Simulation summary

Within r²SCAN, tetragonal NdNi₂Ge₂ [I4/mmm, No. 139] is found to have a formation energy per atom of -0.72 eV/atom.